Simulation summary

Task: estimate the PBE0-D3(BJ) result for the gas-phase reaction Zn(iPrCp)2 → Zn(iPrCp) + iPrCp.
Answer: d_min(Zn-C) to the leaving ligand in the reactant 1.980 Å, longest Zn-C(leaving ligand) distance in the reactant geometry 3.354 Å, total Mayer-Wiberg bond order to the leaving ligand 0.67, relaxed force constant of the bond that breaks 183 N/m, Bader fragment charge of the leaving ligand before dissociation -0.45 e and De to unrelaxed fragments 301 kJ/mol